Computed values

crystal	space group	case	method	remark	result
rhombohedral Cd4Zn3Te7	R3m, no. 160	-	DFT (r2SCAN)	-	lattice constant a 4.493 Å; lattice constant c 77.65 Å
cotunnite hafnia	-	Mn_Hf, site fraction 1/8	hybrid DFT (HSE06)	-	lattice constant a 5.647 Å; lattice constant b 3.284 Å; lattice constant c 6.399 Å; mean distance from the doped site to its 9 nearest neighbours 2.297 Å; change in volume per atom -0.115 %
tetragonal ZrNi6Al	P4/mmm, no. 123	Cu_Ni (next to 4 Al and 8 Ni), site fraction 1/24	DFT (r2SCAN)	-	lattice constant a 3.675 Å; lattice constant c 7.047 Å; mean distance from the doped site to its 12 nearest neighbours 2.526 Å; change in volume per atom 0.295 %
rhombohedral CdB2GeO6	R-3, no. 148	Bi_Cd, site fraction 1/4	DFT (r2SCAN)	-	lattice constant a 4.732 Å; lattice constant c 15.62 Å; mean distance from the doped site to its 6 nearest neighbours 2.390 Å; change in volume per atom 4.124 %
GaAl6As6Sb	R3m	-	DFT (r2SCAN)	-	lattice constant a 4.064 Å; lattice constant c 69.72 Å
Ca2LaAu2	-	(101) film, about 8 Å thick (on the ordered crystal's own axes)	DFT-PBEsol	-	lattice constant a 7.872 Å; lattice constant b 8.987 Å; mean distance to the nearest neighbour 2.912 Å; height between the outermost atoms 6.718 Å
Zr2CrN3	Immm	-	DFT (r2SCAN)	-	lattice constant a 3.148 Å; lattice constant b 4.532 Å; lattice constant c 9.454 Å; density 6.809 g/cm³; mean distance to the nearest neighbour 2.181 Å; shortest distance between two atoms 2.170 Å
Ni5InTe	P4/mmm	Se substituting for Te, 1 in 4	DFT (r2SCAN)	-	lattice constant a 3.731 Å; lattice constant c 6.913 Å; mean distance from the doped site to its 8 nearest neighbours 2.419 Å; change in volume per atom -1.568 %
tetragonal Sc2Sn3Bi	I41/amd, no. 141	-	DFT (r2SCAN)	-	lattice constant a 4.308 Å; lattice constant c 31.93 Å
AuBi2As	R3m	Pb substituting for As, 1 in 7	DFT (r2SCAN)	-	lattice constant a 4.100 Å; lattice constant c 22.18 Å; mean distance from the doped site to its 6 nearest neighbours 3.218 Å; change in volume per atom 2.198 %
Ba4LaRu3O12	R-3m	Ir substituting for Ru (site 1 of 2), 1 in 6	DFT (r2SCAN)	not the ground state	lattice constant a 5.933 Å; lattice constant c 29.94 Å; mean distance from the doped site to its 6 nearest neighbours 2.031 Å; change in volume per atom 0.178 %
monoclinic CaMg3Zn	P21/m, no. 11	-	DFT (r2SCAN)	-	lattice constant a 7.300 Å; lattice constant b 4.267 Å; lattice constant c 8.159 Å; density 2.422 g/cm³; mean distance to the nearest neighbour 2.843 Å; β of the conventional cell 105.8 °
monoclinic Ba6PtS5	C2/m, no. 12	-	hybrid DFT (HSE06)	-	lattice constant a 7.852 Å; lattice constant b 13.60 Å; lattice constant c 7.851 Å; density 4.955 g/cm³; mean distance to the nearest neighbour 3.196 Å; β of the conventional cell 109.5 °
chalcopyrite zinc tin arsenide	I-42d, no. 122	Au_Sn, 25% Au-doped	DFT (r2SCAN)	-	lattice constant a 5.812 Å; lattice constant c 11.69 Å; mean distance from the doped site to its 4 nearest neighbours 2.523 Å; change in volume per atom -2.451 %
hexagonal Y2Pt3Cu	P63/mmc, no. 194	-	DFT (r2SCAN)	-	lattice constant a 5.494 Å; lattice constant c 8.292 Å; density 12.67 g/cm³; mean distance to the nearest neighbour 2.742 Å; shortest distance between two atoms 2.608 Å
orthorhombic In7P4As2Sb	Imm2, no. 44	Mg_In (site 6 of 7), site fraction 1/14	DFT (r2SCAN)	-	lattice constant a 4.256 Å; lattice constant b 4.241 Å; lattice constant c 42.86 Å; mean distance from the doped site to its 4 nearest neighbours 2.551 Å; change in volume per atom -0.457 %